- CdI2-type hafnium(IV) telluride: HSE06 with spin-orbit coupling ΔkW of the Weyl points nearest EF (HSE06) 0.00 Å⁻¹, log₁₀(ne/cm⁻³) at 300 K from HSE06 20.3
- ZrNiPt (Pnma, no. 62): DFT-r2SCAN volumetric mass density 11.68 g/cm^3, decomposition energy (negative if stable) 124 meV/atom, E_coh per atom 6.09 eV/atom, total DOS at the Fermi energy 0.54 per eV per atom
- AuAl (C2/m): DFT-r2SCAN top of the filled d band -4.14 eV
- WCoBe (Imma, no. 74): DFT-r2SCAN bulk modulus 241 GPa